Simulation summary

Pt(111) bearing 3.7 terrace F per nm², etch step *PtF2 + *F → PtF3(g) (the Pt is an adatom, and takes F from the terrace), surface unit cell of 1.07 nm²
functional: rev-vdW-DF2//r2SCAN+rVV10
remark: not checked against measurements; its electronic state is in doubt
surface reaction energy before product desorption: -0.30 eV

the reaction SiCl2F2* → SiCl2F* + F* on Ni-terminated δ-Ni2Si(100) (axes b < a < c)
functional: optB88-vdW//rev-vdW-DF2
remark: not checked against measurements
ΔE_rxn (species adsorbed separately): -0.27 eV

amorphous InGaZnO4 (a-InGaZnO4), Ga atom (bonded to 4 O; 3.91 Å from the defect) at an O vacancy holding one H (charge -1; as H on metal; the missing O was bonded to 3 In and 1 Ga; nearest metals Ga at 1.5 Å, Zn at 1.9 Å, Ga at 2.2 Å, Zn at 3.2 Å and Ga at 3.3 Å)
functional: HSE06 on r2SCAN geometries
remark: such values missed their lab check; a learned potential made the glass; metals trap two of the electrons, and in HSE06 such forms are almost never as stable as charge +1
C_Q(⁷¹Ga): 22.5 MHz

wurtzite-type CoO(0001) surface with a bridging OH coverage of 5.7 nm⁻² (model of the native oxide of Co), reaction MoCl5 → MoCl4* + Cl* at a full inhibitor layer of aniline (bound by aniline + OH* → C6H6N* + H2O; 3.6 per nm²), 1.40 nm² supercell, gas pressure 10 Pa
functional: transition-state theory on rev-vdW-DF2//r2SCAN+rVV10
remark: not checked against measurements; from a constrained structure, not a true saddle; its electronic state is in doubt; other bonds change too; the rate leaves out the wait in a deeper state, so may be far too fast; the top may be a constrained point on the way into the layer; this method nearly closes the oxide's gap; with estimated vibrations
log kb (base 10, backward reaction, s⁻¹) at 400 °C: 3.3

gas-phase dissociation SbH2(tBu) → SbH(tBu) + H
functional: r2SCAN-D4//ωB97X-D3(BJ)
remark: not checked against measurements
bond dissociation energy at 0 K: 2.74 eV

diamond cubic Si (Fd-3m), Ge on Si's site next to interstitial H, net spin 0 μB at charge +1 and 1 μB at charge 0
functional: r²SCAN
remark: one charge is never the lowest (negative U); such barriers missed their lab check, and real ones can be far lower
Marcus electron-capture barrier, q = +1: 0.10 eV

bare Ru(0001), H2O adsorbed on a full inhibitor layer of aniline (bound by aniline → C6H6N* + ½ H2; 1.9 per nm²), 1.57 nm² cell, gas at 10 Pa
functional: transition-state theory on optB88-vdW//r2SCAN+rVV10
remark: r2SCAN+rVV10 missed its lab check on layers' densities and losses
log10 of the fractional coverage of physisorbed or chemisorbed intact molecules in equilibrium with the gas at 250 °C, not counting reactions: -4.9

Pbcn-phase Hf0.5Zr0.5O2 supercell with substitutional doping of 6.25 Ga per 100 cations and 3.12 F per 100 anions, fully relaxed Hf15Zr15Ga2O62F2 supercell, one special quasi-random structure
functional: r2SCAN+rVV10
unit-cell volume per cation site: 36.23 Å3

amorphous InGaZnO_x (In/Ga/Zn molar ratio 4/2/3), O atom (bonded to 2 Ga and 1 Zn; 3.84 Å from the defect) at an O vacancy holding two H (charge +2; as one H on metal and a hydroxyl; the missing O was bonded to 2 In and 2 Ga; nearest metals Ga at 1.8 Å, Ga at 2.2 Å, In at 2.4 Å, In at 2.5 Å and Zn at 3.5 Å)
functional: LAK on r2SCAN geometries
remark: such values missed their lab check; a learned potential made the glass
¹⁷O C_Q: 3.97 MHz

As DB [one Al, one Ga, one In back-bonded] near the Al2O3/As-terminated In0.5Ga0.5As(001) interface, 1.1 Å into the In0.5Ga0.5As from interface 1, the upper As-terminated (001) face of In0.5Ga0.5As against Al2O3, total charge 0, reaction: As• + H2 → As-H + H
functional: r2SCAN+rVV10
remark: one path at one site in one model; the released atom ends up bonded, not free; not checked against measurements
Ea,fwd: 0.68 eV
reverse activation energy: 0.99 eV
total-energy change from initial to final state: -0.31 eV

gas-phase dissociative ionization e⁻ + 4-ClC6H4NH2 → C6H6N (SMILES Nc1cc[c]cc1) + Cl⁺ + 2 e⁻, parent molecule: 4-chloroaniline
functional: CCSD(T)//ωB97X-D3(BJ)
thermodynamic energy threshold E_thr at 0 K: 17.05 eV

non-crystalline SiO2, reaction Si-O + H2 → Si-H + H-O of one molecule with one Si-O bond, for one representative 1.62 Å Si–O bond, attacked Si coordinated by 4 O, leaving O by 2 Si, Si–O–Si angle 139°
functional: r2SCAN on r2SCAN+rVV10 geometries
remark: not checked against measurements; a learned potential made the glass
energy of the unreacted molecule adjacent to the bond vs. the isolated molecule and guest-free glass: 0.04 eV

cleavage of the Si–N bond of the silicon nitride cluster model Si(NH2)2F-NHSiH3 by HF in aqueous solution, no further explicit waters, etchant at 1 mol/L, associative path
functional: LC-ωPBE-D3(BJ)/SMD//B3LYP-D4
remark: this method missed its lab check; probably overstates the barrier, as another protonated group would leave first; ωB97M-V's Si-N barriers are far below those from measured etch rates
Gibbs energy of activation at 25 °C taken as the largest increase from the reactants or any preceding minimum on or off the reaction path: 122.3 kJ mol⁻¹
common logarithm of the transition-state theory (TST) rate per bond per second in 1 molar etchant at 25 °C: -8.6

initially bare Ag(100), after adsorbing 18.1 Cl per nm², reaction 1/2 Cl2(g) → Cl(surface), 1.33 nm² cell
functional: rev-vdW-DF2//r2SCAN+rVV10
remark: r2SCAN+rVV10 missed its lab check; a rebuilt layer, which a real surface needn't reach
cumulative average reaction energy up to this coverage, starting from zero: -1.24 eV
mean ΔE_rxn from 12.0 nm⁻² up to this coverage: -1.03 eV

pair of neutral Cu and Sr atoms in vacuum, lowest-lying electronic state obtained
functional: scalar-relativistic r2SCAN
E(HOMO) at a distance of 0.6 Å: -3.44 eV
E(HOMO) at a distance of 0.7 Å: -2.73 eV
E(HOMO) at a distance of 0.8 Å: -2.59 eV
E(HOMO) at a distance of 0.9 Å: -2.59 eV
E(HOMO) at a distance of 1 Å: -2.63 eV
E(HOMO) at a distance of 1.1 Å: -2.66 eV

5-atom tin nucleus on the clean α-Al2O3(0001) surface, lowest-energy structure found, unreacted with the surface
functional: r2SCAN+rVV10
remark: this method missed its lab check; the flat form isn't level
energy gain per atom on clustering of isolated adatoms (positive if clustering is favorable): 1.10 eV
binding energy of one atom to the rest of the adsorbed cluster, relative to an isolated adatom (positive if bound): 1.15 eV
Eb/n relative to isolated gas-phase atoms (positive = bound): 3.02 eV
energy to split into supported clusters of 3 and 2 atoms: 1.47 eV

polar orthorhombic (Pca21) HfO2, (111) thin film, +2% biaxial misfit strain, collective polarization reversal with O²⁻ moving across the cation layers, via space group Pbcm
functional: r²SCAN
remark: the same calculation in r2SCAN+rVV10 missed its lab check; real films switch at far lower fields
intrinsic Ec from the steepest slope of the path (forward): 18.6 MV/cm
intrinsic coercive field from max. dE/dP along the path, backward switching: 18.5 MV/cm

single molybdenum adatom on copper (110) subjected to 1.5% in-plane biaxial compression
functional: transition-state theory on PBEsol with r2SCAN+rVV10's prefactor
remark: not checked against measurements; the adatom is metastable, as it's lower once it enters or rearranges the surface; functionals disagree on its spin; the prefactor is assumed, and may be tenfold off; only a scale, as the barrier is under 3 kT
site-exchange rate per path with a top-layer atom, 250 °C: 1.2e+11 s⁻¹
site-exchange rate per path with a top-layer atom, 400 °C: 2.2e+11 s⁻¹

beta-trisilicon tetranitride, vacancy on the N sublattice next to O replacing N (VN–ON), ground-state structure at each charge state q
functional: r²SCAN
remark: not checked against measurements
relaxation volume ΔV_rel of the 0 charge state: -0.4 Å3
strain derivative of the formation energy in charge state 0 under tensile biaxial strain in the (001) plane: -77 meV/%
rate of change of the formation energy with uniaxial-stress tensile strain along [100], q = 0, lowest value over orientations: -179 meV/%
dE_f/dε for uniaxial stress ∥ [100] (ε > 0 in tension, q = 0, max. over orientations): 160 meV/%

pair of neutral K and Hg atoms in vacuum, spin treatment: unrestricted, state: lowest found
functional: scalar-relativistic r2SCAN
⟨S²⟩ value at R = 1.3 Å: 0.76
⟨S²⟩ value at R = 1.4 Å: 0.76
⟨S²⟩ value at R = 1.5 Å: 0.76
⟨S²⟩ value at R = 1.6 Å: 0.76
⟨S²⟩ value at R = 1.8 Å: 0.76
⟨S²⟩ value at R = 2 Å: 0.75

scandium trialuminide (Pm-3m), substitutional Si on the Al sublattice at an anti-phase boundary on (111), one half-crystal displaced by 1/2[1-10] relative to the other
functional: r2SCAN (VASP)
remark: not checked against measurements
E_seg at the site nearest the fault plane, negative for binding: -0.143 eV
change in the fault energy per 1% of sites (of the Al sites, estimated for a dilute random solution): -6.3 mJ/m²

aqueous cleavage of the Si-O bond of Si(OH)2-O in the ring Si(OH)2O(SiH2O)3 (a cluster model of SiO2) by HF, associative attack at 1 molar etchant, with 3 more water molecules included explicitly
functional: r2SCAN-D4/SMD//B3LYP-D4
remark: this method missed its lab check
relative Gibbs energy of the pre-reactive complex (25 °C, separated reactants as zero): 18.5 kJ mol⁻¹
ΔG(separated reactants → TS1) for Si-F formation with 2 H transfers at 25 °C: 48.9 kJ mol⁻¹
G_rel of the 1st intermediate (adduct, T = 25 °C, referenced to separated reactants): 29.6 kJ mol⁻¹
ΔG of TS2 vs. separated reactants (H transfer, 25 °C): 37.4 kJ mol⁻¹
G_rel of intermediate 2 (adduct, 25 °C, reference: reactants at infinite separation): 42.9 kJ mol⁻¹
ΔG(separated reactants → Si-O cleavage TS3) at 25 °C: 44.1 kJ mol⁻¹

unmodified tungsten (110), ordered monolayer of the phosphonic acid C8H19O3P (R-PO(OH)2 → RPO3H* + ½ H2, R = octyl), grafting density 3.54 molecules/nm², 1 per simulation cell
functional: r2SCAN+rVV10 on rev-vdW-DF2 geometries
remark: not checked against measurements
monolayer formation energy per molecule from the uncoated substrate and the vapor (negative values favorable): -3.46 eV
WF of the uncoated surface: 5.02 eV

gas-phase reaction ZrCl(OiPr)3 → ZrCl(OiPr)2 + OiPr
functional: PBE0-D3(BJ)
interatomic distance from zirconium to the oxygen atom of the leaving ligand in the reactant: 1.907 Å
total Wiberg-Mayer bond index to the leaving ligand: 1.02
relaxed force constant of the bond that breaks: 388 N/m
Q_Bader(L), L = leaving ligand, reactant geometry: -0.62 e
electronic dissociation energy with fragments kept at their geometries in the reactant: 512 kJ mol⁻¹

nitrogen in place of oxygen in a stack of (010)-oriented monoclinic HfO2 between (110)-oriented molybdenum electrodes with 5.6 additional oxygen atoms per square nanometer, site in the monoclinic-phase HfO2 film with 3 Hf bonds, 7.3 Å from the electrode's outermost plane at interface 1, 9.4×10¹³ cm⁻²
functional: HSE06
remark: one site in one model; not checked against measurements
formation energy at the metal gate Fermi level, chemical potentials from N2 and O2 molecules: 3.78 eV

indium zinc oxide (amorphous, 5 In per 1 Zn), O atom (bonded to 4 In at 2.11 to 2.38 Å), pristine structure from quench run 1
functional: HSE06 on r2SCAN geometries
remark: such values missed their lab check; a learned potential made the glass
¹⁷O C_Q: -2.33 MHz

gaseous Ir(acac), name: (acetylacetonato)iridium
functional: ωB97M-V//ωB97X-D3(BJ)
remark: not checked against measurements
vertical ionisation energy (VIE): 6.77 eV
IP_ad: 6.74 eV
EA (vertical): 0.17 eV

silicon impurity at the CSL Σ9 (221)[1-10] symmetric tilt boundary in fcc rhodium, solute at the Rh site with the most free volume, 1 atom per 0.87 nm²
functional: r²SCAN
remark: this method missed its lab check
energy of the segregated solute minus that of the solute on a substitutional site in bulk Rh: -0.22 eV

HfSi2 (Cmcm), Cl on Si's site, the 4c Si site whose nearest neighbor is Si at 2.58 Å
functional: r2SCAN + defect scattering theory
remark: not checked against measurements
direction-averaged residual resistivity per atomic percent in the dilute limit: 46.2 μΩ cm per at.%
Δρ0,a/c in the dilute limit: 21.1 μΩ cm per at.%
dρ_0,b/dc (c → 0): 105 μΩ cm per at.%
residual resistivity increase per at.% of defects along [001], dilute limit: 11.9 μΩ cm per at.%

gas-phase reaction MoO2(acac)2 → MoO(acac)2 + O, acac: acetylacetonate
functional: a collision-limit estimate on ωB97M-V//PBE0-D3(BJ) with Lindemann falloff
remark: not checked against measurements; unsure, as CCSD(T) disagrees; a ground state's spin is unsure; the products need a change of spin
log k upper limit (base 10, k in s⁻¹) at 300 °C and 100 Pa N2: -26.8

Al (Fm-3m), jump of one solute Mo atom into a neighboring Al vacancy, 2.83 Å jump with fractional vector 0, 0.5, 0.5
functional: r²SCAN
remark: not checked against measurements
energy barrier Eb: 2.11 eV

zinc-blende SiGe (F-43m), P on Ge's site next to interstitial F, an ordered alloy, in its lowest form at each charge
functional: HSE06
remark: not checked against measurements
relaxation volume ΔV_rel of the 0 charge state: 2.2 Å3
strain derivative of the formation energy in charge state 0 under tensile biaxial strain in the (001) plane: -15 meV/%
rate of change of the formation energy with uniaxial-stress tensile strain along [110], q = 0, lowest value over orientations: -9 meV/%
dE_f/dε for uniaxial stress ∥ [110] (ε > 0 in tension, q = 0, max. over orientations): -6 meV/%